compound  case  theory  remark  result
the reaction CHCHCC* → CCHCC* + H* on Al/Ru-terminated RuAl(110)  -  harmonic transition-state theory on RPBE//rev-vdW-DF2  -  log10(k1/s⁻¹), forward step, T = 200 °C 5.6; log10(k1/s⁻¹), forward step, T = 300 °C 6.9; log10(k1/s⁻¹), forward step, T = 400 °C 7.9; log10 of the reverse rate constant in s⁻¹ at 300 °C, per site at unit coverages 6.6
reaction Pt(CH3)(Cp)* → Pt(CH3)* + (Cp)* on Pt(111)  -  harmonic transition-state theory on RPBE//rev-vdW-DF2  an adsorbate's ring lies on the surface, and has nearly left its metal; the saddle has no imaginary mode on a rigid slab  log10(k1/s⁻¹), forward step, T = 200 °C 10.2; log10(k1/s⁻¹), forward step, T = 300 °C 10.8; log10(k1/s⁻¹), forward step, T = 400 °C 11.2
dissociation of adsorbed SiHCl3 into adsorbed SiHCl2 and adsorbed Cl on the Si-terminated (111) surface of CoSi2 precovered with 3.4 ethylcyclopentadienyl (EtCp) per nm²  cell cross-section 1.49 nm^2  harmonic transition-state theory on optB88-vdW//rev-vdW-DF2  the same calculation in rev-vdW-DF2 missed its lab check on clean surfaces' barriers; the layer has a lower arrangement that the search missed; the barrier may be too high, as the path starts above the reactants' lowest state; the barrier may be too low, as DFT didn't follow the whole path  log10(k1/s⁻¹), forward step, T = 200 °C -4.3; log10(k1/s⁻¹), forward step, T = 300 °C -1.3; log10(k1/s⁻¹), forward step, T = 400 °C 0.8; log10 of the reactive sticking probability at 300 °C, assuming no blocking by the layer -12.6
dissociation of adsorbed MoO2F2 into adsorbed MoOF2 and O on Zn-precovered Mo(110) (14.3 Zn atoms per nm²)  cell cross-section 1.12 nm^2  harmonic transition-state theory on optB88-vdW//rev-vdW-DF2  the same calculation in rev-vdW-DF2 missed its lab check on clean surfaces' barriers; the barrier may be too high, as the path starts above the reactants' lowest state; may be too fast, as any rise to the separated fragments isn't counted  log10(k1/s⁻¹), forward step, T = 200 °C -1.9; log10(k1/s⁻¹), forward step, T = 300 °C 0.8; log10(k1/s⁻¹), forward step, T = 400 °C 2.7; reactive sticking coefficient at 300 °C (log10) -6.0
the reaction HfBr4* + SiCl3* → HfBr3* + SiBrCl3* on Si-terminated HfSi(210) (axes b < c < a)  -  harmonic transition-state theory on RPBE//rev-vdW-DF2  only an estimate, as no saddle converged  common logarithm of the rate constant of the forward reaction in s⁻¹ per site, at 200 °C and unit coverages -5.6; common logarithm of the rate constant of the forward reaction in s⁻¹ per site, at 300 °C and unit coverages -2.3; common logarithm of the rate constant of the forward reaction in s⁻¹ per site, at 400 °C and unit coverages 0.0; log10 of the reverse rate constant in s⁻¹ at 300 °C, per site at unit coverages 11.8
CH3C(CH2)CH3(ads) → CH3C(CH)CH3(ads) + H(ads) on Al-terminated D023-ZrAl3(110)  -  harmonic transition-state theory on optB88-vdW//rev-vdW-DF2  the same calculation in rev-vdW-DF2 missed its lab check on barriers  log10(k1/s⁻¹), forward step, T = 200 °C -0.1; log10(k1/s⁻¹), forward step, T = 300 °C 2.2; log10(k1/s⁻¹), forward step, T = 400 °C 3.9; log10 of the reverse rate constant in s⁻¹ at 300 °C, per site at unit coverages 1.2; reactive sticking coefficient at 300 °C (log10) -7.2
SiH2I2* dissociation to SiHI2* and H* on CH3CH(CH3)O-precovered (4.4 nm⁻²), Si-terminated C54-TiSi2(111)  cell cross-section 1.36 nm^2  harmonic transition-state theory on r²SCAN+rVV10//rev-vdW-DF2  the same calculation in rev-vdW-DF2 missed its lab check on clean surfaces' barriers; the surface itself rearranges; the layer rearranges into a lower form than its reference; an adsorbed state may be short-lived; the layer has a lower arrangement that the search missed; counts from the reactant's rearranged layer; the top may be too high, as its layer is in a higher form than the reactant's; the search may have missed a lower arrangement of the layer  log10(k1/s⁻¹), forward step, T = 200 °C -11.5; log10(k1/s⁻¹), forward step, T = 300 °C -7.3; log10(k1/s⁻¹), forward step, T = 400 °C -4.4
reaction Rh(hfac)(CO)* → Rh(hfac)* + CO* on Rh(100)  hfac: hexafluoroacetylacetonate  harmonic transition-state theory on optB88-vdW//rev-vdW-DF2  the same calculation in rev-vdW-DF2 missed its lab check on barriers  log10(k1/s⁻¹), forward step, T = 200 °C 8.1; log10(k1/s⁻¹), forward step, T = 300 °C 8.9; log10(k1/s⁻¹), forward step, T = 400 °C 9.5
the reaction Ru(CH2CHCHCH2)(PhEt)* → Ru(cyclo[C(CHCH3)CHCHCHCHCH])(CH2CHCHCH2)* + H* on Ru(0001) precovered with 1.3 PhEt per nm²  1.59 nm² cell, PhEt: ethylbenzene  harmonic transition-state theory on optB88-vdW//rev-vdW-DF2  the same calculation in rev-vdW-DF2 missed its lab check on clean surfaces' barriers; an adsorbate's ring lies on the surface, and has nearly left its metal; may be too fast, as any rise to the separated fragments isn't counted  log10(k1/s⁻¹), forward step, T = 200 °C 8.6; log10(k1/s⁻¹), forward step, T = 300 °C 9.3; log10(k1/s⁻¹), forward step, T = 400 °C 9.8
surface SiH3CH3 splitting into CH3 and SiH3, all adsorbed, on Co/Si-terminated CoSi(100) precovered with 3.4 CH2CHCH2 per nm²  cell cross-section 1.17 nm^2  harmonic transition-state theory on r²SCAN+rVV10//rev-vdW-DF2  the same calculation in rev-vdW-DF2 missed its lab check on clean surfaces' barriers; the layer rearranges into a higher form than its reference, and a lower one may exist; the slab's lower magnetic state isn't used  log10(k1/s⁻¹), forward step, T = 200 °C 0.5; log10(k1/s⁻¹), forward step, T = 300 °C 2.5; log10(k1/s⁻¹), forward step, T = 400 °C 3.9; log10 of the reverse rate constant in s⁻¹ at 300 °C, per site at unit coverages 4.9; log10 of the reactive sticking probability at 300 °C, assuming no blocking by the layer -6.6
the reaction Cu(C2H5)* → Cu(C2H4)* + H* on Al/Cu-terminated θ-CuAl2(101)  -  harmonic transition-state theory on r²SCAN+rVV10//rev-vdW-DF2  the same calculation in rev-vdW-DF2 missed its lab check on barriers  log10(k1/s⁻¹), forward step, T = 200 °C 1.7; log10(k1/s⁻¹), forward step, T = 300 °C 3.7; log10(k1/s⁻¹), forward step, T = 400 °C 5.1; log10 of the reverse rate constant in s⁻¹ at 300 °C, per site at unit coverages 5.3
dissociation of adsorbed CH3OH into adsorbed CH3O and H on Cl-precovered Ir(111) (7.8 Cl atoms per nm²)  cell cross-section 1.03 nm^2  harmonic transition-state theory on r²SCAN+rVV10//rev-vdW-DF2  the same calculation in rev-vdW-DF2 missed its lab check on clean surfaces' barriers; the layer rearranges into a higher form than its reference, and a lower one may exist; the search may have missed a lower arrangement of the layer  log10(k1/s⁻¹), forward step, T = 200 °C -2.1; log10(k1/s⁻¹), forward step, T = 300 °C 0.5; log10(k1/s⁻¹), forward step, T = 400 °C 2.4; log10 of the reverse rate constant in s⁻¹ at 300 °C, per site at unit coverages 9.5; log10 of the reactive sticking probability at 300 °C, assuming no blocking by the layer -10.2
reaction Ni(CH2CHCH2)(Cp)* → Ni(cyclo[CCHCHCHCH])(CH2CHCH2)* + H* on Ni/Si-terminated NiSi(111) precovered with 2.6 N(CH3)2 per nm²  cell cross-section 1.16 nm^2  harmonic transition-state theory on r²SCAN+rVV10//rev-vdW-DF2  the same calculation in rev-vdW-DF2 missed its lab check on clean surfaces' barriers; the layer rearranges into a higher form than its reference, and a lower one may exist; the barrier may be too high, as the path starts above the reactants' lowest state; may be too fast, as any rise to the separated fragments isn't counted  log10(k1/s⁻¹), forward step, T = 200 °C 2.5; log10(k1/s⁻¹), forward step, T = 300 °C 4.2; log10(k1/s⁻¹), forward step, T = 400 °C 5.5
the reaction SiF2I* → SiF2* + I* on Si/Ti-terminated Ti5Si3(0001)  -  harmonic transition-state theory on RPBE//rev-vdW-DF2  the program warned about an electronic state; the barrier may be far too high, as the top wasn't joined to the reactant; no saddle, as the path falls straight to the products  log10(k1/s⁻¹), forward step, T = 200 °C 5.0; log10(k1/s⁻¹), forward step, T = 300 °C 6.3; log10(k1/s⁻¹), forward step, T = 400 °C 7.1; log10 of the reverse rate constant in s⁻¹ at 300 °C, per site at unit coverages -2.7
AlH(CH3)2* → Al(CH3)2* + H* on Cl-precovered, Al-terminated Al3Ta(110) (8.6 Cl/nm²)  cell cross-section 1.4 nm^2  harmonic transition-state theory on RPBE//rev-vdW-DF2  the surface itself rearranges; the layer rearranges into a lower form than its reference; the layer has a lower arrangement that the search missed; counts from the reactant's rearranged layer; may include a further rebuilding of the surface; the barrier may be too low, as DFT didn't follow the whole path; the reactant is unbound in this method, so this means little  log10(k1/s⁻¹), forward step, T = 200 °C 12.5; log10(k1/s⁻¹), forward step, T = 300 °C 12.7; log10(k1/s⁻¹), forward step, T = 400 °C 12.8
SiH3N(CH3)2* → SiH2N(CH3)2* + H* on the Mo/Si-terminated (110) surface of tetragonal MoSi2  -  harmonic transition-state theory on rev-vdW-DF2  this method missed its lab check on barriers  log10(k1/s⁻¹), forward step, T = 200 °C 9.8; log10(k1/s⁻¹), forward step, T = 300 °C 10.2; log10(k1/s⁻¹), forward step, T = 400 °C 10.4; log10 of the reverse rate constant in s⁻¹ at 300 °C, per site at unit coverages 9.2; reactive sticking coefficient at 300 °C (log10) 0.0
C2H5(ads) → C2H4(ads) + H(ads) on Al-terminated NiAl(100)  -  harmonic transition-state theory on rev-vdW-DF2  this method missed its lab check on barriers  log10(k1/s⁻¹), forward step, T = 200 °C 2.9; log10(k1/s⁻¹), forward step, T = 300 °C 4.5; log10(k1/s⁻¹), forward step, T = 400 °C 5.6; log10 of the reverse rate constant in s⁻¹ at 300 °C, per site at unit coverages 0.6
SiH3N(CH3)2(ads) → SiH2N(CH3)2(ads) + H(ads) on Si-terminated tetragonal WSi2(112), CH3-precovered at 4.8 nm⁻²  cell cross-section 1.24 nm^2  harmonic transition-state theory on optB88-vdW//rev-vdW-DF2  the same calculation in rev-vdW-DF2 missed its lab check on clean surfaces' barriers; the surface itself rearranges; may be too fast, as any rise to the separated fragments isn't counted  log10(k1/s⁻¹), forward step, T = 200 °C -4.3; log10(k1/s⁻¹), forward step, T = 300 °C -1.7; log10(k1/s⁻¹), forward step, T = 400 °C 0.1; log10 of the reactive sticking probability at 300 °C, assuming no blocking by the layer -14.8
reaction N2H4* + I* → NH2NH* + HI* on the Cu(111) surface  -  harmonic transition-state theory on r²SCAN+rVV10//rev-vdW-DF2  the same calculation in rev-vdW-DF2 missed its lab check on barriers; the path's real top is probably higher; a lower minimum lies just before the saddle; only an estimate, as no saddle converged  common logarithm of the rate constant of the forward reaction in s⁻¹ per site, at 200 °C and unit coverages -5.4; common logarithm of the rate constant of the forward reaction in s⁻¹ per site, at 300 °C and unit coverages -2.2; common logarithm of the rate constant of the forward reaction in s⁻¹ per site, at 400 °C and unit coverages 0.0
reaction Al(N(CH3)2)2(Cp)* → Al(N(CH3)2)(Cp)* + N(CH3)2* on Al/Cu-terminated η2-CuAl(001) (axes b < c < a)  -  harmonic transition-state theory on r²SCAN+rVV10//rev-vdW-DF2  the same calculation in rev-vdW-DF2 missed its lab check on barriers; an adsorbate's ring lies on the surface, and has nearly left its metal  log10(k1/s⁻¹), forward step, T = 200 °C 7.1; log10(k1/s⁻¹), forward step, T = 300 °C 8.6; log10(k1/s⁻¹), forward step, T = 400 °C 9.6
reaction Ta((CH3)3CN)(N(CH3)2)3* → Ta(CH3C(CH2)(CH3)N)(N(CH3)2)3* + H* on N-terminated ε-TaN(10-11)  -  harmonic transition-state theory on optB88-vdW//rev-vdW-DF2  the same calculation in rev-vdW-DF2 missed its lab check on barriers  log10(k1/s⁻¹), forward step, T = 200 °C 8.9; log10(k1/s⁻¹), forward step, T = 300 °C 9.5; log10(k1/s⁻¹), forward step, T = 400 °C 10.0; log10 of the reverse rate constant in s⁻¹ at 300 °C, per site at unit coverages 2.0; reactive sticking coefficient at 300 °C (log10) 0.0
reaction Pt(CH3)2(CO)2* → Pt(CH2)(CH3)(CO)2* + H* on Si-terminated PtSi(011) (axes b < a < c) precovered with 3.8 N(CH3)2 per nm²  cell cross-section 1.58 nm^2  harmonic transition-state theory on rev-vdW-DF2  this method missed its lab check on clean surfaces' barriers; may be too fast, as any rise to the separated fragments isn't counted  log10(k1/s⁻¹), forward step, T = 200 °C 0.8; log10(k1/s⁻¹), forward step, T = 300 °C 3.0; log10(k1/s⁻¹), forward step, T = 400 °C 4.5; log10 of the reactive sticking probability at 300 °C, assuming no blocking by the layer -10.5
reaction Ni(CH2CHCH2)(Cp)* → Ni(CH2CHCH2)* + (Cp)* on Ni-terminated δ-Ni2Si(100) (axes b < a < c) precovered with 22.9 Ni per nm²  cell cross-section 1.05 nm^2  harmonic transition-state theory on rev-vdW-DF2  this method missed its lab check on clean surfaces' barriers; an adsorbate's ring lies on the surface, and has nearly left its metal; an adsorbed state may be short-lived; the program warned about an electronic state; may be too fast, as any rise to the separated fragments isn't counted  log10(k1/s⁻¹), forward step, T = 200 °C 9.5; log10(k1/s⁻¹), forward step, T = 300 °C 10.0; log10(k1/s⁻¹), forward step, T = 400 °C 10.3
dissociation of adsorbed TaI into adsorbed Ta and I on Si-terminated TaSi2(10-12) precovered with 15.7 Si per nm²  cell cross-section 1.53 nm^2  harmonic transition-state theory on optB88-vdW//rev-vdW-DF2  the same calculation in rev-vdW-DF2 missed its lab check on clean surfaces' barriers; the surface itself rearranges; the layer rearranges into a lower form than its reference; counts from the reactant's rearranged layer; the top may be too high, as its layer is in a higher form than the reactant's; the layer is metastable  log10(k1/s⁻¹), forward step, T = 200 °C 1.9; log10(k1/s⁻¹), forward step, T = 300 °C 3.7; log10(k1/s⁻¹), forward step, T = 400 °C 4.9